Simulation summary

Al-doped Ge (Fd-3m, 6.8×10²⁰ cm⁻³, 1.56 at.% substitutional Al), periodic charge-neutral doping, pristine r2SCAN lattice constants, SOC not included, using the L-valley conduction band edge / HSE06 on r2SCAN geometries (remark: this method missed its lab check) / rigid-band blue shift of the absorption edge of the undoped host at the same hole density: 0.598 eV / rigid-band m*_opt of the dopant-free host at matched hole concentration: 0.291 m_0 / unscreened ħω_p (undoped host, rigid bands, same hole concentration): 1.80 eV
Ge (Fd-3m) with Ga on 0.781% of the Ge sites (3.4×10²⁰ cm⁻³), periodic array of neutral dopants, at the undoped r2SCAN lattice, no spin-orbit coupling, conduction band edge taken at L / TASK on r2SCAN geometries (remark: the same calculation in HSE06 missed its lab check) / rigid-band blue shift of the absorption edge of the undoped host at the same hole density: 0.450 eV / rigid-band m*_opt of the dopant-free host at matched hole concentration: 0.249 m_0 / unscreened ħω_p (undoped host, rigid bands, same hole concentration): 1.38 eV
InGaZnO₄ in the R3m structure with 25% Ti occupancy of the Zn positions (dopant density 3.1×10²¹ cm⁻³), crystalline, separate Ga and Zn layers, periodic dopants (q = 0), undoped r2SCAN cell, w/o SOC / TASK on r2SCAN geometries (remark: the same calculation in HSE06 missed its lab check; dopant states pin the Fermi level, so the carrier count is an estimate) / optical bandgap increase with E_F raised rigidly in the undoped host bands to give the same electron count: 1.649 eV / optical mass for the same number of electrons added to the frozen bands of the undoped host: 0.603 m_0 / unscreened plasma energy of the undoped host in the rigid-band approximation at the same electron concentration: 2.26 eV
P42/mnm SnO₂ containing 8.6×10²⁰ Cl atoms/cm³ in place of 1.56% of the O atoms, ordered uncharged dopants of point symmetry mm2, r2SCAN-optimized lattice of the undoped material, spin-orbit effects ignored / LAK on r2SCAN geometries (remark: the same calculation in HSE06 missed its lab check; another form is close in energy, and other methods may prefer it) / optical bandgap increase with E_F raised rigidly in the undoped host bands to give the same electron count: 1.238 eV / optical mass for the same number of electrons added to the frozen bands of the undoped host: 0.381 m_0 / unscreened plasma energy of the undoped host in the rigid-band approximation at the same electron concentration: 1.77 eV
GaAs (F-43m) with Se on 3.7% of the As sites (8.1×10²⁰ cm⁻³), periodic array of neutral dopants, at the undoped r2SCAN lattice, no spin-orbit coupling / TASK on r2SCAN geometries (remark: the same calculation in HSE06 missed its lab check; the sampled k-points may miss some valleys) / absorption-edge blueshift for the pristine host with as many added electrons and a uniform compensating background: 0.741 eV / electron effective mass from the plasma frequency (undoped host in jellium, same n): 0.213 m_0 / unscreened plasma energy ħω_p of the undoped host at the same electron density in jellium: 2.29 eV
GaAs (F-43m) at 6.25% Si occupancy of the As site (1.4×10²¹ Si atoms per cm³), without spin-orbit coupling, periodic arrangement of neutral dopant atoms, undoped bulk r2SCAN cell dimensions / DFT (r2SCAN) (remark: the same calculation in HSE06 missed its lab check) / absorption-edge blueshift: 0.638 eV / optical effective mass of the valence-band holes: 0.427 m_0 / ħω_p: 2.11 eV
As-doped Ge (Fd-3m, 2.0×10²⁰ cm⁻³, 0.463 at.% substitutional As), periodic charge-neutral doping, pristine r2SCAN lattice constants, SOC not included, using the L-valley conduction band edge / DFT (r2SCAN) (remark: the same calculation in HSE06 missed its lab check; the sampled k-points may miss some valleys) / absorption-edge blueshift for the pristine host with as many added electrons and a uniform compensating background: 0.298 eV / electron effective mass from the plasma frequency (undoped host in jellium, same n): 0.135 m_0 / unscreened plasma energy ħω_p of the undoped host at the same electron density in jellium: 1.44 eV
ZnO in the P63mc structure containing 8.8×10²⁰ aluminum impurities per cubic centimeter on 2.08% of the zinc lattice positions, without spin-orbit coupling, periodic arrangement of neutral dopant atoms, undoped bulk r2SCAN cell dimensions / TASK on r2SCAN geometries (remark: the same calculation in HSE06 missed its lab check) / optical bandgap increase with E_F raised rigidly in the undoped host bands to give the same electron count: 1.097 eV / optical mass for the same number of electrons added to the frozen bands of the undoped host: 0.432 m_0 / unscreened plasma energy of the undoped host in the rigid-band approximation at the same electron concentration: 1.68 eV
InAs:Be (F-43m, N_Be = 5.6×10²⁰ cm⁻³, 3.12% of In sites), non-SOC calculation, ordered array of charge-neutral dopants, undoped r2SCAN+rVV10 cell parameters / LAK on r2SCAN geometries (remark: the same calculation in HSE06 missed its lab check) / rigid-band blue shift of the absorption edge of the undoped host at the same hole density: 0.353 eV / rigid-band m*_opt of the dopant-free host at matched hole concentration: 0.490 m_0 / unscreened ħω_p (undoped host, rigid bands, same hole concentration): 1.25 eV
Ta-substituted beta-Ga₂O₃ (C2/m, Ga-site fraction 2.5%, dopant concentration 9.5×10²⁰ cm⁻³), ordered array of neutral impurities, 6 nearest-neighbor O, pure host's r2SCAN lattice, spin-orbit coupling neglected / TASK on r2SCAN geometries (remark: the same calculation in HSE06 missed its lab check) / optical bandgap increase with E_F raised rigidly in the undoped host bands to give the same electron count: 0.982 eV / optical mass for the same number of electrons added to the frozen bands of the undoped host: 0.438 m_0 / unscreened plasma energy of the undoped host in the rigid-band approximation at the same electron concentration: 1.73 eV
InP:Mg (F-43m, N_Mg = 3.1×10²⁰ cm⁻³, 1.56% of In sites), non-SOC calculation, ordered array of charge-neutral dopants, undoped r2SCAN+rVV10 cell parameters / DFT (r2SCAN) (remark: the same calculation in HSE06 missed its lab check) / rigid-band blue shift of the absorption edge of the undoped host at the same hole density: 0.214 eV / rigid-band m*_opt of the dopant-free host at matched hole concentration: 0.496 m_0 / unscreened ħω_p (undoped host, rigid bands, same hole concentration): 0.923 eV
Sb-doped Ge (Fd-3m, 6.8×10²⁰ cm⁻³, 1.56 at.% substitutional Sb), periodic charge-neutral doping, pristine r2SCAN lattice constants, SOC not included, using the L-valley conduction band edge / TASK on r2SCAN geometries (remark: the same calculation in HSE06 missed its lab check) / optical bandgap increase with E_F raised rigidly in the undoped host bands to give the same electron count: 0.540 eV / optical mass for the same number of electrons added to the frozen bands of the undoped host: 0.166 m_0 / unscreened plasma energy of the undoped host in the rigid-band approximation at the same electron concentration: 2.38 eV
InGaZnO₄ (R3m) doped with hafnium to 7.7×10²⁰ atoms/cm³ (6.25% of the zinc sites), crystalline, separate Ga and Zn layers, periodic dopants (q = 0), undoped r2SCAN cell, w/o SOC / TASK on r2SCAN geometries (remark: the same calculation in HSE06 missed its lab check) / optical bandgap increase with E_F raised rigidly in the undoped host bands to give the same electron count: 1.362 eV / optical mass for the same number of electrons added to the frozen bands of the undoped host: 0.507 m_0 / unscreened plasma energy of the undoped host in the rigid-band approximation at the same electron concentration: 2.04 eV
GaN (P63mc) with Ge on 1.39% of the Ga sites (6.1×10²⁰ cm⁻³), periodic array of neutral dopants, at the undoped r2SCAN lattice, no spin-orbit coupling / LAK on r2SCAN geometries (remark: the same calculation in HSE06 missed its lab check) / optical bandgap increase with E_F raised rigidly in the undoped host bands to give the same electron count: 1.049 eV / optical mass for the same number of electrons added to the frozen bands of the undoped host: 0.373 m_0 / unscreened plasma energy of the undoped host in the rigid-band approximation at the same electron concentration: 1.50 eV
P42/mnm SnO₂ containing 5.7×10²⁰ W atoms/cm³ in place of 2.08% of the Sn atoms, without spin-orbit coupling, periodic arrangement of neutral dopant atoms, undoped bulk r2SCAN cell dimensions / TASK on r2SCAN geometries (remark: the same calculation in HSE06 missed its lab check; dopant states pin the Fermi level, so the carrier count is an estimate) / optical bandgap increase with E_F raised rigidly in the undoped host bands to give the same electron count: 0.834 eV / optical mass for the same number of electrons added to the frozen bands of the undoped host: 0.344 m_0 / unscreened plasma energy of the undoped host in the rigid-band approximation at the same electron concentration: 1.35 eV
GaN in the P63mc structure containing 9.2×10²⁰ tin impurities per cubic centimeter on 2.08% of the gallium lattice positions, without spin-orbit coupling, periodic arrangement of neutral dopant atoms, undoped bulk r2SCAN cell dimensions / DFT (r2SCAN) (remark: the same calculation in HSE06 missed its lab check) / optical bandgap increase with E_F raised rigidly in the undoped host bands to give the same electron count: 1.330 eV / optical mass for the same number of electrons added to the frozen bands of the undoped host: 0.420 m_0 / unscreened plasma energy of the undoped host in the rigid-band approximation at the same electron concentration: 1.73 eV
InP:Si (F-43m, N_Si = 3.1×10²⁰ cm⁻³, 1.56% of In sites), non-SOC calculation, ordered array of charge-neutral dopants, undoped r2SCAN+rVV10 cell parameters / DFT (r2SCAN) (remark: the same calculation in HSE06 missed its lab check; the sampled k-points may miss some valleys) / absorption-edge blueshift for the pristine host with as many added electrons and a uniform compensating background: 0.887 eV / electron effective mass from the plasma frequency (undoped host in jellium, same n): 0.258 m_0 / unscreened plasma energy ħω_p of the undoped host at the same electron density in jellium: 1.28 eV
InP (F-43m) at 6.25% Si occupancy of the P site (1.2×10²¹ Si atoms per cm³), non-SOC calculation, ordered array of charge-neutral dopants, undoped r2SCAN+rVV10 cell parameters / DFT (r2SCAN) (remark: the same calculation in HSE06 missed its lab check) / rigid-band blue shift of the absorption edge of the undoped host at the same hole density: 0.519 eV / rigid-band m*_opt of the dopant-free host at matched hole concentration: 0.540 m_0 / unscreened ħω_p (undoped host, rigid bands, same hole concentration): 1.77 eV
GaN (space group P63mc) doped with 1.2×10²¹ cm⁻³ Be (2.78% of the Ga sublattice), without spin-orbit coupling, periodic arrangement of neutral dopant atoms, undoped bulk r2SCAN cell dimensions / LAK on r2SCAN geometries (remark: the same calculation in HSE06 missed its lab check) / rigid-band blue shift of the absorption edge of the undoped host at the same hole density: 0.272 eV / rigid-band m*_opt of the dopant-free host at matched hole concentration: 1.46 m_0 / unscreened ħω_p (undoped host, rigid bands, same hole concentration): 1.07 eV
InAs:Si (F-43m, N_Si = 6.6×10²⁰ cm⁻³, 3.7% of In sites), non-SOC calculation, ordered array of charge-neutral dopants, undoped r2SCAN+rVV10 cell parameters / LAK on r2SCAN geometries (remark: the same calculation in HSE06 missed its lab check; the sampled k-points may miss some valleys) / absorption-edge blueshift for the pristine host with as many added electrons and a uniform compensating background: 1.323 eV / electron effective mass from the plasma frequency (undoped host in jellium, same n): 0.253 m_0 / unscreened plasma energy ħω_p of the undoped host at the same electron density in jellium: 1.90 eV
InGaZnO₄ in the R3m structure with 11.1% Zr occupancy of the Zn positions (dopant density 1.4×10²¹ cm⁻³), crystalline, separate Ga and Zn layers, periodic dopants (q = 0), undoped r2SCAN cell, w/o SOC / HSE06 on r2SCAN geometries (remark: this method missed its lab check) / optical bandgap increase with E_F raised rigidly in the undoped host bands to give the same electron count: 1.902 eV / optical mass for the same number of electrons added to the frozen bands of the undoped host: 0.619 m_0 / unscreened plasma energy of the undoped host in the rigid-band approximation at the same electron concentration: 2.46 eV
InP:Sn (F-43m, N_Sn = 3.1×10²⁰ cm⁻³, 1.56% of In sites), non-SOC calculation, ordered array of charge-neutral dopants, undoped r2SCAN+rVV10 cell parameters / LAK on r2SCAN geometries (remark: the same calculation in HSE06 missed its lab check) / optical bandgap increase with E_F raised rigidly in the undoped host bands to give the same electron count: 0.810 eV / optical mass for the same number of electrons added to the frozen bands of the undoped host: 0.280 m_0 / unscreened plasma energy of the undoped host in the rigid-band approximation at the same electron concentration: 1.23 eV
InAs (F-43m) at 6.25% Ge occupancy of the In site (1.1×10²¹ Ge atoms per cm³), non-SOC calculation, ordered array of charge-neutral dopants, undoped r2SCAN+rVV10 cell parameters / HSE06 on r2SCAN geometries (remark: this method missed its lab check) / optical bandgap increase with E_F raised rigidly in the undoped host bands to give the same electron count: 1.615 eV / optical mass for the same number of electrons added to the frozen bands of the undoped host: 0.248 m_0 / unscreened plasma energy of the undoped host in the rigid-band approximation at the same electron concentration: 2.48 eV
GaAs:Si (F-43m, N_Si = 8.1×10²⁰ cm⁻³, 3.7% of As sites), without spin-orbit coupling, periodic arrangement of neutral dopant atoms, undoped bulk r2SCAN cell dimensions / HSE06 on r2SCAN geometries (remark: this method missed its lab check) / absorption-edge blueshift: 0.418 eV / optical effective mass of the valence-band holes: 0.402 m_0 / ħω_p: 1.67 eV
heavily niobium-doped β-Ga₂O₃ (C2/m) with dopants occupying 4.17% of the gallium sites (1.6×10²¹ atoms/cm³), neutral dopant in a periodic supercell, site coordinated by 6 O, undoped r2SCAN lattice parameters, C_s site symmetry, without SOC / TASK on r2SCAN geometries (remark: the same calculation in HSE06 missed its lab check; dopant states pin the Fermi level, so the carrier count is an estimate) / optical bandgap increase with E_F raised rigidly in the undoped host bands to give the same electron count: 0.359 eV / optical mass for the same number of electrons added to the frozen bands of the undoped host: 0.344 m_0 / unscreened plasma energy of the undoped host in the rigid-band approximation at the same electron concentration: 0.837 eV
GaAs:Be (F-43m, N_Be = 3.4×10²⁰ cm⁻³, 1.56% of Ga sites), without spin-orbit coupling, periodic arrangement of neutral dopant atoms, undoped bulk r2SCAN cell dimensions / DFT (r2SCAN) (remark: the same calculation in HSE06 missed its lab check) / absorption-edge blueshift: 0.294 eV / optical effective mass of the valence-band holes: 0.400 m_0 / ħω_p: 1.09 eV
InGaZnO₄ in the R3m structure with 2.78% F occupancy of the O positions (dopant density 1.4×10²¹ cm⁻³), crystal with Ga and Zn in separate layers, periodic array of neutral dopants, site beside 1 Ga and 3 Zn, at the undoped r2SCAN lattice, site symmetry m, no spin-orbit coupling / LAK on r2SCAN geometries (remark: the same calculation in HSE06 missed its lab check; another form is close in energy, and other methods may prefer it) / optical bandgap increase with E_F raised rigidly in the undoped host bands to give the same electron count: 1.323 eV / optical mass for the same number of electrons added to the frozen bands of the undoped host: 0.466 m_0 / unscreened plasma energy of the undoped host in the rigid-band approximation at the same electron concentration: 2.01 eV
Zr-doped In₂O₃ (Ia-3, 9.5×10²⁰ cm⁻³, 3.12% of In sites substituted), periodically repeated neutral dopants, site with 6 O neighbors and point symmetry 2, r2SCAN lattice constants of the pristine host, no SOC / DFT (r2SCAN) (remark: the same calculation in HSE06 missed its lab check; another form is close in energy, and other methods may prefer it) / optical bandgap increase with E_F raised rigidly in the undoped host bands to give the same electron count: 1.221 eV / optical mass for the same number of electrons added to the frozen bands of the undoped host: 0.389 m_0 / unscreened plasma energy of the undoped host in the rigid-band approximation at the same electron concentration: 1.84 eV
ZnO in the P63mc structure containing 8.8×10²⁰ gallium impurities per cubic centimeter on 2.08% of the zinc lattice positions, without spin-orbit coupling, periodic arrangement of neutral dopant atoms, undoped bulk r2SCAN cell dimensions / TASK on r2SCAN geometries (remark: the same calculation in HSE06 missed its lab check) / optical bandgap increase with E_F raised rigidly in the undoped host bands to give the same electron count: 1.097 eV / optical mass for the same number of electrons added to the frozen bands of the undoped host: 0.432 m_0 / unscreened plasma energy of the undoped host in the rigid-band approximation at the same electron concentration: 1.68 eV
InAs (F-43m) at 6.25% Si occupancy of the In site (1.1×10²¹ Si atoms per cm³), non-SOC calculation, ordered array of charge-neutral dopants, undoped r2SCAN+rVV10 cell parameters / DFT (r2SCAN) (remark: the same calculation in HSE06 missed its lab check; the sampled k-points may miss some valleys) / absorption-edge blueshift for the pristine host with as many added electrons and a uniform compensating background: 1.555 eV / electron effective mass from the plasma frequency (undoped host in jellium, same n): 0.256 m_0 / unscreened plasma energy ħω_p of the undoped host at the same electron density in jellium: 2.45 eV
InAs:Cd (F-43m, N_Cd = 5.6×10²⁰ cm⁻³, 3.12% of In sites), non-SOC calculation, ordered array of charge-neutral dopants, undoped r2SCAN+rVV10 cell parameters / TASK on r2SCAN geometries (remark: the same calculation in HSE06 missed its lab check) / absorption-edge blueshift: 0.357 eV / optical effective mass of the valence-band holes: 0.464 m_0 / ħω_p: 1.28 eV